Ba$_{2}$PtH$_{4}$ in I4/mmm, no. 139 by mBEEF (remark: doubtful) => hole mass (harmonic mean over directions) 1.121 m_e
BClBrI in P2$_{1}$/m, no. 11 by rVV10 => hole mass (harmonic mean over directions) 2.122 m_e, shear modulus (Hill average) 3.58 GPa, Young's modulus (Hill average) 9.48 GPa, Poisson's ratio (Hill average) 0.326
SrCd$_{5}$Se$_{6}$ in C2/m, no. 12 by DFT (r2SCAN) (remark: doubtful) => hole mass (harmonic mean over directions) 0.473 m_e
Ag$_{2}$GaBTe$_{4}$ in I$\bar{4}$, no. 82 by PBEsol+D3 => hole mass (harmonic mean over directions) 0.211 m_e
GeAlSbSe in P3m1 by r2SCAN+D3(BJ) (remark: doubtful) => hole mass (harmonic mean over directions) 0.281 m_e
CuSc$_{3}$As$_{2}$Te$_{2}$ in P$\bar{4}$m2, no. 115 by DFT (r2SCAN) => hole mass (harmonic mean over directions) 0.898 m_e
Li$_{2}$YLuS$_{4}$ in I$\bar{4}$m2, no. 119 by DFT (r2SCAN) => hole mass (harmonic mean over directions) 0.593 m_e, highest zone-centre vibration of the computed cell 307.6 cm⁻¹, energy of mixing from LiLuS2 and LiYS2 in the I41/amd structure 2.506 meV/atom
CsLiCdO$_{2}$ in C2/m, no. 12 by hybrid DFT (HSE06) (remark: doubtful) => hole mass (harmonic mean over directions) 2.174 m_e
Al$_{3}$VO$_{4}$Cl$_{4}$ in Fmm2, no. 42 by rev-vdW-DF2+U (remark: doubtful) => hole mass (harmonic mean over directions) 2.560 m_e
GaAl$_{2}$NP$_{2}$ in P3m1, no. 156 by DFT (r2SCAN) => hole mass (harmonic mean over directions) 0.319 m_e
Al$_{4}$SbPBi$_{2}$ in I$\bar{4}$, no. 82 by r2SCAN+SOC => hole mass (harmonic mean over directions) 0.148 m_e
Cs$_{3}$InCl$_{6}$ in R$\bar{3}$, no. 148 by BLYP (remark: doubtful) => hole mass (harmonic mean over directions) 4.055 m_e
Ge3Si5C8 in P3m1 by DFT-PBEsol => hole mass (harmonic mean over directions) 0.586 m_e, shear modulus (Hill average) 171.8 GPa, Young's modulus (Hill average) 404.1 GPa, elastic constant C11 457.9 GPa, elastic constant C12 108.7 GPa
ordered MgS$_{0.8}$Te$_{0.2}$ in I$\bar{4}$, no. 82 by DFT (LDA) (remark: doubtful) => hole mass (harmonic mean over directions) 0.714 m_e
Be$_{4}$S$_{3}$O in Amm2, no. 38 by DFT-PBEsol => hole mass (harmonic mean over directions) 0.540 m_e, highest zone-centre vibration of the computed cell 713.0 cm⁻¹
AgInGeO$_{4}$ in I$\bar{4}$, no. 82 by hybrid DFT (HSE06) (remark: doubtful) => hole mass (harmonic mean over directions) 3.302 m_e
Al$_{4}$InP$_{3}$Se$_{3}$ in Pmm2, no. 25 by DFT-PBEsol => hole mass (harmonic mean over directions) 0.803 m_e, shear modulus (Hill average) 26.36 GPa, Young's modulus (Hill average) 67.48 GPa, Poisson's ratio (Hill average) 0.280, longitudinal speed of sound in a polycrystal 4.908 km/s
Mg$_{2}$CdZn$_{3}$O$_{6}$ in P3m1, no. 156 by DFT (r2SCAN) => hole mass (harmonic mean over directions) 1.176 m_e
MgGa2SiSb4 in I-42m by DFT (r2SCAN) => hole mass (harmonic mean over directions) 0.113 m_e
Ag$_{3}$TaS$_{2}$Te$_{2}$ in C2, no. 5 by DFT (r2SCAN) => hole mass (harmonic mean over directions) 0.737 m_e, shear modulus (Hill average) 9.17 GPa, Young's modulus (Hill average) 25.78 GPa, Poisson's ratio (Hill average) 0.406, longitudinal speed of sound in a polycrystal 3.057 km/s
NaCuSe in P6$_{3}$/mmc, no. 194 by OFR2 (remark: doubtful: the gap is so narrow that the bands may be inverted) => hole mass (harmonic mean over directions) 0.117 m_e
MgSc$_{2}$Te$_{4}$ in R$\bar{3}$m, no. 166 by BEEF-vdW => hole mass (harmonic mean over directions) 0.385 m_e, shear modulus (Hill average) 12.90 GPa, Young's modulus (Hill average) 31.11 GPa, elastic constant C11 65.72 GPa, elastic constant C12 14.24 GPa
As$_{4}$Se$_{3}$SBr$_{4}$ in Cm, no. 8 by TASK => hole mass (harmonic mean over directions) 1.569 m_e
In$_{2}$SMoO$_{8}$ in Cmmm, no. 65 by DFT (r2SCAN) (remark: doubtful) => hole mass (harmonic mean over directions) 1.064 m_e
PbZnS$_{2}$ in Pmn2$_{1}$, no. 31 by DFT (LDA) (remark: doubtful: it relaxed to a cell whose proportions differ from the given one's by over 8%) => hole mass (harmonic mean over directions) 0.711 m_e
InSbO$_{3}$ in R3m, no. 160 by mBJ => hole mass (harmonic mean over directions) 2.411 m_e
Ba$_{2}$TlInBr$_{5}$Cl in P1, no. 1 by optB88-vdW => hole mass (harmonic mean over directions) 1.897 m_e
IBr$_{3}$Cl$_{4}$ in Pm, no. 6 by r2SCAN+D3(BJ) (remark: doubtful) => hole mass (harmonic mean over directions) 2.311 m_e
LaPtSbO6 in P312 by DFT-PBEsol (remark: doubtful) => hole mass (harmonic mean over directions) 2.321 m_e
As2S2Se in R3m by r2SCAN+D3(BJ) (remark: doubtful: two programs disagree under rev-vdW-DF2) => hole mass (harmonic mean over directions) 1.201 m_e
CaMg2Se3 in Immm by DFT (r2SCAN) => hole mass (harmonic mean over directions) 0.449 m_e, highest zone-centre vibration of the computed cell 245.1 cm⁻¹
LaYTl$_{2}$Te$_{3}$S in Pm, no. 6 by DFT (r2SCAN) => hole mass (harmonic mean over directions) 0.341 m_e, highest zone-centre vibration of the computed cell 216.1 cm⁻¹, energy of mixing from LaYTl2S4 and LaYTl2Te4 in the P2/m structure 20.78 meV/atom